formula & space group & system & functional & result \\
\hline
Hf$_{4}$Zr$_{3}$N$_{7}$ & No. 166 & sheared by +3% between the [0001] and [1-100] axes & PET-OMAD-S (machine-learned potential) & ΔE vs. the undeformed cell 6.125 meV per atom; shear stress 5.614 GPa \\
WTiO$_{4}$ & No. 31 & at 2 GPa & LAK & density of states within about 0.4 eV of the Fermi energy 0.418 states/eV per atom \\